PBEsol on HSE06 geometries run on Al2O3/Al0.25Ga0.75N(0001) interface, O vacancy (charge +2; 3.2 Å into the amorphous Al2O3 from the interface at the N face (000-1) of Al0.25Ga0.75N; nearest its centre are O at 2.4 Å, Al at 2.4 Å and Al at 2.5 Å) in a stack (remark: atoms' shifts narrowly missed their lab check; one small model of the interface; the glass has partly ordered; includes a wider rearrangement of the stack; atoms move off their sites) finished: change in initial-state O 1s binding energy caused by the defect at one atom 2.4 Å from its centre = 0.73 eV, change in initial-state Al 2p binding energy caused by the defect at one atom 2.4 Å from its centre = 0.06 eV, change in initial-state Al 2p binding energy caused by the defect at one atom 2.5 Å from its centre = 0.46 eV, defect-induced chemical shift of the oxygen 1s binding energy (initial state, one atom, lower-valued of 2 environments at 2.6 Å from the defect centre) = 0.28 eV, defect-induced initial-state O 1s binding-energy shift for one atom 2.6 Å from the defect center (higher-valued of 2 site types at that distance) = 0.95 eV, change in initial-state O 1s binding energy caused by the defect at one atom 2.7 Å from its centre = 1.32 eV
r2SCAN+rVV10 run on amorphous SiO2 surface model (OH coverage = 4.1 nm⁻²), gain peak (mostly the O-C stretch of CH3 bonded to O) in the infrared difference spectrum (after less before, reacting groups only, field normal to the surface, 20 cm-1 line width) of the step O-H* + Si(nPr)(OMe)3 → O-Si(nPr)(OMe)2* + MeOH, slab model with a cell area of 1.5 nm² (remark: such values missed their lab check in r2SCAN+rVV10; one small patch, and a learned potential made the glass; the product may have lower forms) finished: harmonic frequency = 1104 cm^-1
BEEF-vdW on rescaled rev-vdW-DF2 geometries run on one carbon atom incorporated on the ruthenium sublattice of RuAl at 2.1 Å below the Al/Ru-terminated (110) face, C does not stay on-site when relaxed (remark: the same calculation in rev-vdW-DF2 missed its lab check on pure metals) finished: energy cost of replacing one ruthenium atom by carbon, relative to gaseous CH4 less 2 H2 and to solid ruthenium = 3.41 eV, seg. energy (ref. like site at depth 4.2 Å, negative favors this site) = -0.85 eV
HSE06 on r2SCAN geometries run on Sb-doped SiGe (F-43m, 7.3×10²⁰ cm⁻³, 3.12% of Si sites substituted), ordered alloy supercell, periodic charge-neutral doping, pristine r2SCAN lattice constants, SOC not included (remark: not checked against measurements) finished: number of free electrons per dopant atom = 1, computed Eg (undoped host) = 1.091 eV
rev-vdW-DF2//r2SCAN+rVV10 run on Co(0001) with an adatom, reaction Co(acac)* + Hacac(g) → Co(acac)2* + 0.5 H2(g) at the added Co atom (originally bonded to 3 Co), 1.31 nm² cell (remark: not checked against measurements; a state may be metastable; crowded by its periodic images) finished: reaction energy of the ligand uptake step = -1.35 eV
r2SCAN+rVV10 run on W-site Mo paired with a neighbouring Se vacancy in free-standing ML 2H-WSe2 (remark: not checked against measurements) finished: binding energy (positive if bound) for neutral pair from neutral constituents = -0.03 eV
HSE06 hybrid DFT run on F on O's site in amorphous In-Ga oxide (In:Ga = 2:1), at an O site originally bonded to Ga at 1.87 Å, Ga at 1.92 Å, In at 2.24 Å, Fermi level at the conduction band minimum, against ½F2 and ½O2 (remark: a learned potential made the glass; not checked against measurements; one site in one model; may include the glass's own relaxation; includes a lasting rearrangement of the glass) finished: ΔEf (charge -1) = 0.05 eV
r2SCAN ΔSCF on HSE06 geometries run on amorphous InGaZnO4 with an amorphous Al2O3 overlayer, O atom (bonded to 3 Al at 1.76 to 1.89 Å; 2.7 Å from the defect's centre; 2.4 Å into the amorphous Al2O3 from the interface) at an O vacancy (charge +2; 2.0 Å into the amorphous Al2O3 from the interface) in a stack (remark: atoms' shifts narrowly missed their lab check; one small model of the interface; includes a wider rearrangement of the stack) finished: O 1s core-level shift relative to the same atom in the defect-free structure = 0.11 eV
r2SCAN meta-GGA run on a-In–Ga–Zn–O with cation ratio In:Ga:Zn = 2:1:2, O atom (bonded to 1 In, 1 Ga and 1 Zn; 3.31 Å from the defect) at an O vacancy holding one H (charge +1; as H on metal; the missing O was bonded to 1 In, 1 Ga and 2 Zn; nearest metals Zn at 2.0 Å, Zn at 2.0 Å, Ga at 2.2 Å, In at 2.9 Å and Zn at 3.1 Å) (remark: not checked against measurements; a learned potential made the glass; includes a lasting rearrangement of the glass; without the cell's charged background, about 0.2 eV higher per unit of positive charge; with the core hole its sign may differ) finished: O 1s XPS binding energy shift (initial-state approximation) referenced to the mean of all O sites in the defect-free film = 0.43 eV, initial-state oxygen 1s core-electron binding energy minus that of the same atom without the defect = 0.51 eV
r2SCAN+rVV10 run on ScF3(100) at its fivefold site, reaction Sc* + F* + Ga(NMe2)3(g) → Sc(NMe2)* + GaF(NMe2)2(g) at a top Sc atom (originally bonded to 5 F), 1.62 nm² cell (remark: not checked against measurements; a state may be metastable) finished: reaction energy of the ligand uptake step = 0.37 eV
LAK on r2SCAN geometries run on a-InGaZnO4 model prepared by cooling at 270 K/ps, In atom (bonded to 5 O at 2.06 to 2.27 Å), melt-quench model no. 2, without defects (remark: such values missed their lab check, which had only other elements; a learned potential made the glass) finished: C_Q(¹¹⁵In) = 412 MHz
transition-state theory on ωB97M-V//r2SCAN+rVV10 run on amorphous HfO2 film surface with an areal OH density of 6.7/nm², bis(cyclopentadienyl)dimethylhafnium adsorbed on a full inhibitor layer of acetic acid (bound by AcOH + OH* → C2H3O2* + H2O; 6.7 per nm²), less one molecule per cell,, 1.19 nm² slab cell, gas phase at 10 Pa (remark: not checked against measurements; one patch of a glass that a learned potential made; with estimated vibrations) finished: log10 of the equilibrium fractional coverage by the intact molecule at 250 °C, ignoring reactions = -6.5
PBEsol at r2SCAN's lattice run on diamond cubic Si [Fd-3m], interstitial N next to interstitial O, charge +1, Cs symmetry, local vibrational mode: the 2nd highest of 6 finished: harmonic wavenumber for a supercell of 64 lattice sites with single-k-point sampling = 795 cm^-1
r2SCAN ΔSCF run on monoclinic Ga2O3, missing oxygen atom neighboring a missing gallium atom, charge -1, on the Ga site with 4 O at 1.84 to 1.87 Å, the Ga site with 4 O at 1.84 to 1.87 Å, the O site with 3 Ga at 1.84 to 1.94 Å and the Ga site with 4 O at 1.84 to 1.87 Å, atom: Ga with 6 O at 1.88 to 2.19 Å, part of the defect (remark: such values missed their lab check, which had only other elements) finished: Ga 2p core-level shift with respect to the site-averaged pristine bulk value = -0.91 eV, initial-state Ga 2p binding-energy shift with respect to the Ga site average in the pristine crystal = -0.92 eV, core-hole screening component of the Ga 2p XPS chemical shift with respect to the mean over gallium sites in the defect-free crystal = 0.01 eV
r2SCAN+rVV10 run on Y-substituted wurtzite GaN (8.33% cation-site substitution), unstressed, disorder represented by a single Ga44Y4N48 quasirandom cell (remark: not checked against measurements) finished: thickness-extensional coupling factor squared, k_t² = 3.6 %
ωB97M-V//r2SCAN+rVV10 run on imidazole adsorbed on hydroxylated anatase TiO2(001), with 4.7 terminal OH per nm², adsorbed without dissociation, 0.78/nm² (remark: not checked against measurements; the real surface's reconstruction is left out) finished: adsorption energy, defined as E(adsorbate/surface) − E(surface) − E(free adsorbate) = -1.24 eV
r2SCAN meta-GGA run on F_O in amorphous In-Ga-Zn-O (In:Ga:Zn = 5:1:3), fourfold O site in the pristine host with Zn at 2.06 Å and In at 2.09, 2.12 and 2.46 Å, EF = EC, ½F2 and ½O2 as references (remark: a learned potential made the glass; not checked against measurements; one site in one model; in a larger cell the conduction band may take its electrons) finished: ΔEf (charge -1) = 0.39 eV
r2SCAN on r2SCAN+rVV10 geometries run on bare Mo(110), intact adsorbed BF3, coverage 0.89 per nm² finished: WF after adsorption = 4.76 eV
PBEsol + non-self-consistent spin-orbit coupling on rescaled r2SCAN geometries run on Ir [No. 225], self-supporting film (orientation (110), thickness 0.68 nm), 5 layers of atoms, upper face decorated with ordered nitrogen adatoms at an areal density of 9.5 nm⁻² finished: DOS at EF per conductor atom = 1.13 states/(eV atom)
PBEsol on HSE06 geometries run on ordered Hf0.5Zr0.5O2 [No. 7], missing oxygen atom neighboring substitutional nitrogen on the oxygen site, polar orthorhombic phase, Hf and Zr in alternate (001) planes, charge 0, spin 1/2, on the O site with 1 Hf and 2 Zr at a mean 2.11 Å and the O site with 2 Hf and 2 Zr at a mean 2.19 Å, about C1 symmetry, nucleus: Zr with 5 O at 2.04 to 2.26 Å and 1 N at 2.07 Å, 3.93 Å from the atom with the most spin finished: CQ(⁹¹Zr) = -41.6 MHz, N↑ − N↓ in the atom's Voronoi cell = 0.135 electrons
ωB97M-V//ωB97X-D3(BJ) run on neutral F-loss channel leading to rearranged CF3OCHF⁻ in gas-phase DEA to CF3OCHF2, parent molecule: difluoromethyl trifluoromethyl ether (remark: not checked against measurements) finished: thermochemical threshold at 0 K = 2.00 eV
scalar-relativistic r2SCAN run on phosphorus–gold neutral-atom pair in isolation, lowest-energy state found, with respect to the isolated atoms (remark: not checked against measurements) finished: interatomic potential at 1.2 Å = 49.42 eV, interatomic potential at 1.3 Å = 30.17 eV, interatomic potential at 1.4 Å = 17.84 eV, interatomic potential at 1.5 Å = 9.850 eV, interatomic potential at 1.6 Å = 4.683 eV, interatomic potential at 1.8 Å = -0.658 eV
HSE06 ΔSCF on r2SCAN geometries run on amorphous In-Zn mixed oxide with a molar In-to-Zn ratio of 5:1, Zn atom (neighbours O at 1.82, 1.91, 1.99 and 2.25 Å; nearest metal Zn at 2.88 Å; 2.77 Å from the defect) at interstitial H (charge +1; as a hydroxyl; nearest metals Zn at 2.6 Å, In at 2.7 Å, Zn at 2.8 Å, In at 2.9 Å and In at 3.2 Å) (remark: not checked against measurements; a learned potential made the glass; without the cell's charged background, about 0.2 eV higher per unit of positive charge) finished: XPS chemical shift ΔEb of the Zn 2p level relative to its mean in the defect-free film = 0.59 eV
r2SCAN with HSE06 band edges run on B-Nb2O5 [No. 15], interstitial lithium (remark: a lower state may be missing; such peaks were too low in GaN) finished: photoluminescence peak energy for radiative recombination of a valence-band hole with the defect in charge state 0 = 3.20 eV